Simulation summary

With r2SCAN+SOC, we obtain for Sc substituting for Pt in Pt2Sn3 (P63/mmc) (25% Sc) an electronic DOS in a window of about ±0.4 eV centered on the Fermi energy of 0.367 states/eV per atom.
With PBEsol, we obtain for Ca2CuSb (I4/mmm) an elastic constant C44 of 25.77 GPa, a Poisson's ratio νH in the Hill approximation of 0.244, a longitudinal sound velocity vl (polycrystalline) of 4.316 km/s, a transverse elastic wave velocity in the polycrystal of 2.512 km/s and a θD^el of 285.1 K.
Calculations on the neutral Mo vacancy (site 1 of 2) in Mo2V2S3Te5 (P3m1) (36-atom supercell, referenced to the pure elements) with PET-OMat-S (machine-learned potential) (remark: doubtful: it includes the strain energy of another functional's geometry) yield a ΔEf of 3.28 eV.
With r²SCAN, we obtain for Ti replacing Rh in CsCl-type RhAl (sublattice concentration 1/16) a substitution energy of 2.28 eV.
Calculations on the neutral La vacancy (5-fold site) in La3NPBi (P2_1/m) (24-atom supercell) with OFR2 yield an electronic DOS in a window of about ±0.4 eV centered on the Fermi energy of 0.569 states/eV per atom.
With HSEsol, we obtain for the (110) face of MoAl (Fd-3m) (d_slab = 4.4 Å) an electronic DOS in a window of about ±0.2 eV centered on the Fermi energy of 0.816 states/eV per atom.
With PBEsol, we obtain for a neutral Li self-interstitial in Li3SbNi2O6 (C2/m) (36-atom supercell) a theoretical largest spacing between adjacent energy levels near the Fermi level of 1.073 eV and a theoretical HOMO-LUMO energy gap ΔEHL of 0.000 eV.
With TM, we obtain for In4BiSb3O8 (R-3m) (remark: doubtful) an electronic DOS in a window of about ±0.4 eV centered on the Fermi energy of 0.172 states/eV per atom.
Calculations on the (100) surface of CaRuCuSi2 (I-4m2) (9.9 Å film) with HSE03 yield a vacuum work function of 4.00 eV.
With PBEsol, we obtain for a neutral La-on-Ca antisite in CaLa3Te4 (P6_3/mmc) (64-atom supercell, referenced to the pure elements) a ΔEf of 0.02 eV.
Calculations on the (100) face of Zr5GaSn2 (I4/mcm) (d_slab = 11.1 Å) with HSE06 yield a vacuum work function of 4.11 eV.
Calculations on Cl replacing S in lautite (CuAsS) (sublattice concentration 1/8) with HSE06 yield an electronic DOS in a window of about ±0.4 eV centered on the Fermi energy of 0.139 states/eV per atom.
Calculations on Ga replacing Sn in SrMgAlSn2 (I-4m2) (sublattice concentration 1/10) with r²SCAN yield a unit cell dimension a of 4.553 Å, a c of 12.80 Å, an average of the 5 shortest interatomic distances from the doping site of 2.717 Å and a volume change per atom of -2.075 %.
With PBEsol, we obtain for BaPdCuSb2 (P4/nmm) a cell volume per atom of 23.3 Å^3/atom.
With SCAN+rVV10, we obtain for the neutral B interstitial in ScPt6Al (P4/mmm) (32-atom supercell, referenced to the pure elements) (remark: doubtful: it includes the strain energy of another functional's geometry) a ΔEf of -0.59 eV.
With PBEsol+DMFT, we obtain for ScRhNi4 (F-43m) a maximum PM-phase persistent d-shell moment of 0.231 Bohr magnetons and a largest instantaneous d-electron local moment of 1.203 Bohr magnetons.